S on N's site in wurtzite GaN (P63mc) (charge +1) was studied in DFT (r2SCAN), where its smallest eigenvalue of the on-site force-constant matrix of S equals 16.4 eV/Å², its intermediate principal on-site spring constant k_mid of sulfur equals 16.4 eV/Å² and its on-site IFC of S (stiffest axis) equals 16.6 eV/Å².